DFT results

Formula	Symmetry	Theory	Remark	Mixing enthalpy with respect to P4/mmm Ti<sub>2</sub>NbIn and P4/mmm Ti<sub>2</sub>HfIn [meV atom⁻¹]
Ti6HfNb2In3	Cmmm	optB86b-vdW	doubtful: it includes the strain energy of another functional's geometry	7.39